Simulation summary

r2SCAN+rVV10 gives wurtzite GaN co-doped with Mg (8.33% of cation sites) and Hf (8.33% of cation sites) ((0001) film, biaxial strain ε = 0%, one quasi-random cation arrangement in a Ga40Mg4Hf4N48 cell) an average Z*_Born(Ga) for directions perpendicular to c of 2.66 e, a mean Z*_33 of Ga (3 ∥ c) of 2.79 e, an average Z*_Born(Mg) for directions perpendicular to c of 1.87 e, a mean Z*_33 of Mg (3 ∥ c) of 2.08 e, an average Z*_Born(Hf) for directions perpendicular to c of 3.50 e and a mean Z*_33 of Hf (3 ∥ c) of 4.02 e.